Calculations on the reaction O-Si(OEt)3* + NH2 → O-Si(OEt)2(OCHMe)* + NH3 (hydrogen abstraction by a radical; following O-H* + Si(OEt)4 → O-Si(OEt)3* + EtOH; the grafted Si is bonded to one O of the surface) on α-cristobalite SiO2(101) with 4.9 single silanols per nm² (1.63 nm² cell) with transition-state theory on RPBE//r²SCAN+rVV10 (remark: not checked against measurements; depends by tenths of an eV on whether the radical is hydrogen-bonded; depends on whether the radical takes a hydrogen bond) yield a base-10 logarithm of the forward reaction rate (s⁻¹ per vacant site) for the gaseous reactant at 1 Torr and 100 °C of 3.5, a base-10 logarithm of the forward reaction rate (s⁻¹ per vacant site) for the gaseous reactant at 1 Torr and 200 °C of 3.4, a base-10 logarithm of the forward reaction rate (s⁻¹ per vacant site) for the gaseous reactant at 1 Torr and 300 °C of 3.4, a base-10 logarithm of the forward reaction rate (s⁻¹ per vacant site) for the gaseous reactant at 1 Torr and 400 °C of 3.4, a log10 of the rate constant (s⁻¹) for reaction from the adsorbed state at 100 °C of 9.9 and a log10 of the rate constant (s⁻¹) for reaction from the adsorbed state at 200 °C of 10.0.